{"compound": "otherwise H-terminated Si(001)-(2×1)", "system": "reaction SiH3CH3(g) → SiH2CH3* + H* (dissociative adsorption; SiH2CH3 goes to the Ge atom and H to the Si atom) at the two atoms of one dimer (bare Si and bare Ge), 2.36 nm² surface cell", "method": "r2SCAN+rVV10", "interatomic distance of the newly created Si-Ge bond in the reaction product [Å]": 2.39, "interatomic distance of the newly created H-Si bond in the reaction product [Å]": 1.49}